r²SCAN gives CuAg₂Mg [No. 139] (+2.4% biaxial strain in (110), no Poisson relaxation) a density of states within about 0.2 eV of the Fermi level of 0.290 states/eV per atom, a mean Fermi velocity of 12.71 10⁵ m/s, an energy relative to the unstrained cell of 11.21 meV/atom and a mean in-plane stress, positive in tension of 4.406 GPa.

HSE gives LaBaCl₅ [No. 15] (remark: without LO-TO splitting) a highest zone-center phonon of 249 cm⁻¹.

GGA-PBEsol gives Al2TeS [R3m] a volume of 20.8 Å³ per atom.

PET-MAD-S 1.6 (machine-learned potential) predicts that ScInCs₂S₄ [No. 164] (remark: without LO-TO splitting) has a highest zone-center phonon of 341 cm⁻¹.

LDA gives CsSnF2Br [Cm] a calculated smallest direct gap of 3.281 eV.

r²SCAN gives AlGa₄YN₆ [No. 156] (remark: without LO-TO splitting) a highest zone-center phonon of 781 cm⁻¹.

WC gives MgTaCu2 [Fm-3m] a density of states within about 0.2 eV of the Fermi level of 0.489 states/eV per atom and a mean Fermi velocity of 4.825 10⁵ m/s.

optB88-vdW predicts that NbLiTe₂ [No. 194] has an electron effective mass of 0.54 electron masses.

GGA-PBEsol predicts that AlIn₅Sb₆ [No. 25] has a lowest optical phonon at the zone centre (negative if imaginary) of 31.79 cm⁻¹, a mean lattice thermal conductivity at 300 K of 8.451 W/(m K) and a mean lattice thermal conductivity at 300 K with a single isotope of each element of 8.488 W/(m K).

vdW-DF3-opt1 predicts that VZrHfN₃ [No. 187] has a density of states within about 0.4 eV of the Fermi level of 0.537 states/eV per atom.

HISS predicts that PdTa [No. 129] (-3% equibiaxial strain in (001)) has a density of states within about 0.2 eV of the Fermi level of 0.314 states/eV per atom, an energy relative to the unstrained cell of 31.08 meV/atom and a mean in-plane stress, positive in tension of -9.900 GPa.

GGA-PBEsol predicts that InPO2S2 [P1] has a volume of 21.1 Å³ per atom.

r²SCAN predicts that BiScSe [No. 139] has a lowest optical phonon at the zone centre (negative if imaginary) of -27.67 cm⁻¹.

r²SCAN-L gives CoB [No. 63] a density of states within about 0.2 eV of the Fermi level of 0.359 states/eV per atom and a mean Fermi velocity of 3.072 10⁵ m/s.

r²SCAN gives AlIrTiMg [No. 216] (+2.4% equibiaxial strain in (001)) an energy relative to the unstrained cell of 9.623 meV/atom and a mean in-plane stress, positive in tension of 4.392 GPa.

LDA gives In2Si4O11 [P-1] (remark: doubtful: it includes the strain energy of another functional's geometry) a formation energy of -2.59 eV per atom.